First-principles data

According to ωB97M-V//ωB97X-D3(BJ), the gas-phase dissociation BMe2(NMe3) → BMe2 + NMe3 (remark: not checked against measurements) has a ΔE_diss(0 K) of 1.00 eV. At the PBE0-D3(BJ)//ωB97X-D3(BJ) level, the gas-phase dissociation Mo(iPrCp)H2 → MoH2 + iPrCp (remark: not checked against measurements) shows a ΔE_diss(0 K) of 3.37 eV. At the r2SCAN-D4//ωB97X-D3(BJ) level, the gas-phase dissociation AlMe2F → AlMeF + CH3 (remark: not checked against measurements) shows a ΔE_diss(0 K) of 3.28 eV. At the CCSD(T)//ωB97X-D3(BJ) level, gas-phase MgF2 fragmenting into MgF and atomic fluorine (remark: not checked against measurements) shows a ΔE_diss(0 K) of 6.05 eV. According to r2SCAN-D4//ωB97X-D3(BJ), gas-phase SiF2ClI fragmenting into SiF2Cl and atomic iodine (remark: not checked against measurements) has a ΔE_diss(0 K) of 3.20 eV. According to CCSD(T)//ωB97X-D3(BJ), gas-phase ZnBr2 fragmenting into ZnBr and atomic bromine (remark: not checked against measurements) has a ΔE_diss(0 K) of 3.90 eV. At the B2GP-PLYP-D3(BJ)//ωB97X-D3(BJ) level, the gas-phase dissociation Si(vinyl)F → SiF + C2H3 (remark: not checked against measurements) shows a ΔE_diss(0 K) of 3.64 eV. At the PBE0-D3(BJ)//ωB97X-D3(BJ) level, the gas-phase dissociation CoH(chd) → CoH + chd (chd: 1,3-cyclohexadiene) (remark: not checked against measurements) shows a ΔE_diss(0 K) of 1.72 eV. At the ωB97M-V//ωB97X-D3(BJ) level, the gas-phase dissociation PH2I → PH2 + I (remark: not checked against measurements) shows a ΔE_diss(0 K) of 2.10 eV. According to PBE0-D3(BJ)//ωB97X-D3(BJ), cleavage of the AlCl2–OCH2CF3 bond in gas-phase AlCl2(OCH2CF3) (remark: not checked against measurements) has a ΔE_diss(0 K) of 4.73 eV. At the CCSD(T)//ωB97X-D3(BJ) level, the gas-phase dissociation BH2(SiMe3) → BH(SiMe3) + H (remark: not checked against measurements) shows a ΔE_diss(0 K) of 4.26 eV. At the CCSD(T)//ωB97X-D3(BJ) level, the gas-phase dissociation TaCl2(OMe) → TaCl2 + OCH3 (remark: not checked against measurements; a ground state's spin is unsure) shows a ΔE_diss(0 K) of 5.13 eV. According to B2GP-PLYP-D3(BJ)//ωB97X-D3(BJ), the gas-phase dissociation SnMe3(OAc) → SnMe2(OAc) + CH3 (remark: not checked against measurements) has a ΔE_diss(0 K) of 2.93 eV. At the r2SCAN-D4//ωB97X-D3(BJ) level, the gas-phase dissociation WF6(SMe2) → WF5(SMe2) + F (remark: not checked against measurements) shows a ΔE_diss(0 K) of 4.30 eV. According to CCSD(T)//ωB97X-D3(BJ), the gas-phase dissociation GaF3(CO) → GaF3 + CO (remark: not checked against measurements) has a ΔE_diss(0 K) of 0.50 eV. At the r2SCAN-D4//ωB97X-D3(BJ) level, the gas-phase dissociation GeMe3(SiH3) → GeMe3 + SiH3 (remark: not checked against measurements) shows a ΔE_diss(0 K) of 2.96 eV. According to ωB97M-V//ωB97X-D3(BJ), the gas-phase dissociation SiH(OH)3 → Si(OH)3 + H (remark: not checked against measurements) has a ΔE_diss(0 K) of 4.15 eV. According to r2SCAN-D4//ωB97X-D3(BJ), cleavage of the SiCl2–SiH3 bond in gas-phase Si(SiH3)Cl2 (remark: not checked against measurements) has a ΔE_diss(0 K) of 1.68 eV. At the B2GP-PLYP-D3(BJ)//ωB97X-D3(BJ) level, the gas-phase dissociation Si(CH2tBu)(OMe)3 → Si(OMe)3 + CH2tBu (remark: not checked against measurements) shows a ΔE_diss(0 K) of 3.96 eV. According to r2SCAN-D4//ωB97X-D3(BJ), homolytic Sr–allyl bond cleavage in gas-phase Sr(allyl) (remark: not checked against measurements) has a ΔE_diss(0 K) of 1.78 eV. At the PBE0-D3(BJ)//ωB97X-D3(BJ) level, gas-phase TaCl5(AsH3) fragmenting into TaCl4(AsH3) and atomic chlorine (remark: not checked against measurements) shows a ΔE_diss(0 K) of 3.67 eV. According to r2SCAN-D4//ωB97X-D3(BJ), the gas-phase dissociation In(CH2tBu)Cl2 → In(CH2tBu)Cl + Cl (remark: not checked against measurements) has a ΔE_diss(0 K) of 3.88 eV. According to B2GP-PLYP-D3(BJ)//ωB97X-D3(BJ), the gas-phase dissociation Rh(thd) → Rh + thd (thd: 2,2,6,6-tetramethyl-3,5-heptanedionato) (remark: not checked against measurements; a ground state's spin is unsure; an atom's spin-orbit lowering may be too small) has a ΔE_diss(0 K) of 3.41 eV. According to B2GP-PLYP-D3(BJ)//ωB97X-D3(BJ), cleavage of the Fe(CO)2(PH3)–CO bond in gas-phase Fe(CO)3(PH3) (remark: not checked against measurements; a ground state's spin is unsure; spin-contaminated; an electronic state is unsure) has a ΔE_diss(0 K) of 2.28 eV.